Task: estimate the HSE06 result for an atomically thin sheet of plumbous oxide (PbO) (same cell size and shape as SnO).
Answer: electron affinity 1.62 eV

Q: What does rSCAN give for a sheet of PtSSe (on the lattice of SnSSe) (remark: doubtful)?
A: The electron affinity is 5.16 eV.

Q: What does SCAN give for an atomically thin sheet of GeTaVS6?
A: The electron affinity is 5.41 eV.

Q: What does HSE06 give for an atomically thin sheet of zirconium disulphide (ZrS2) (+2% uniaxial strain along the shortest lattice vector)?
A: The electron affinity is 4.94 eV.

Q: What does PBEsol+D3(BJ) give for an atomically thin sheet of Bi2Se2Te (isotropic in-plane strain of -1.5%)?
A: The electron affinity is 4.43 eV.

Q: What does PBE0@PBE give for an atomically thin sheet of Sb2SeTe2?
A: The electron affinity is 3.82 eV.

Q: What does HSE06@PBE give for an atomically thin sheet of SnSiS2Se2 (isotropic in-plane strain of +1.2%) (remark: doubtful)?
A: The electron affinity is 5.37 eV.

Q: What does r2SCAN give for an atomically thin sheet of MoW3Se6Te2 (ΔL/L_0 = +2% along the in-plane direction orthogonal to a shortest lattice vector, other dimensions clamped) (remark: doubtful)?
A: The electron affinity is 3.51 eV.

Task: estimate the PBE result for a sheet of WMoS4 (+1.5% biaxial strain in its plane).
Answer: electron affinity 4.32 eV

Task: estimate the PBEsol result for an atomically thin sheet of Ge2Bi2S5.
Answer: electron affinity 5.14 eV

Task: estimate the LDA result for an atomically thin sheet of molybdenum(IV) telluride (MoTe2) (isotropic in-plane strain of +1%).
Answer: electron affinity 4.04 eV

Task: estimate the WC result for a sheet of WS2 (+1.5% uniaxial strain along a shortest lattice vector).
Answer: electron affinity 3.93 eV

Task: estimate the HSE06 result for a sheet of CdO (remark: doubtful: the step to a band edge, which was taken from another method's bands, may not hold here).
Answer: electron affinity 4.18 eV

Q: What does HSE06@PBE give for a sheet of MoS2 (+3.6% biaxial strain in its plane)?
A: The electron affinity is 4.49 eV.

Task: estimate the PBEsol result for a sheet of MoSe2 (-2.4% uniaxial strain in its plane, at right angles to a shortest lattice vector).
Answer: electron affinity 3.77 eV

Task: estimate the PBE result for an atomically thin sheet of titanium disulphide (TiS2).
Answer: electron affinity 5.72 eV

Task: estimate the rev-vdW-DF2 result for a sheet of In3Ga3Se4Te2.
Answer: electron affinity 4.56 eV

Q: What does PBE give for a sheet of W2MoS5Se (remark: doubtful)?
A: The electron affinity is 4.04 eV.

Task: estimate the LDA result for a sheet of Mo2SSe3 (+1.6% biaxial strain in its plane) (remark: doubtful).
Answer: electron affinity 4.56 eV

Task: estimate the PBE+D3(BJ) result for an atomically thin sheet of CuAlI4 (copper aluminum iodide) (isotropic in-plane strain of -0.5%).
Answer: electron affinity 4.23 eV

Task: estimate the PBE result for a sheet of ZrSnS4 (on the lattice of TiSnS4).
Answer: electron affinity 6.20 eV

Task: estimate the SCAN result for a sheet of MnBi2Se4.
Answer: electron affinity 4.47 eV

Task: estimate the r²SCAN+rVV10 result for an atomically thin sheet of titanium(II) bromide (TiBr2) (ε_xx = +2.4%, other strain components zero, x ∥ shortest lattice vector).
Answer: electron affinity 4.33 eV

Task: estimate the LDA result for an atomically thin sheet of indium(II) selenide (InSe).
Answer: electron affinity 3.95 eV

Task: estimate the HSE06@PBE result for an atomically thin sheet of InSb3S6 (remark: doubtful).
Answer: electron affinity 4.50 eV

Task: estimate the WC result for an atomically thin sheet of GeBi2Te4.
Answer: electron affinity 4.25 eV

Q: What does r2SCAN give for an atomically thin sheet of HfSSe (remark: doubtful)?
A: The electron affinity is 5.01 eV.

Task: estimate the PBEsol result for a sheet of GaSe (on the lattice of GaTe).
Answer: electron affinity 5.32 eV

Task: estimate the PBE result for an atomically thin sheet of ZrSSe (remark: doubtful).
Answer: electron affinity 5.10 eV

Task: estimate the HSE06 result for an atomically thin sheet of stannous iodide (SnI2).
Answer: electron affinity 3.55 eV

Q: What does HSE06+D3(BJ) give for an atomically thin sheet of PbBi2Se4 (lead bismuth selenide)?
A: The electron affinity is 4.89 eV.

Task: estimate the HSE06 result for a sheet of MoO3.
Answer: electron affinity 6.44 eV